DFT results

With HSE03, we obtain for BaIrSiO6 in P312 (-1% uniaxial strain along [11-20]) a mean atomic volume of 13.7 Å³/atom.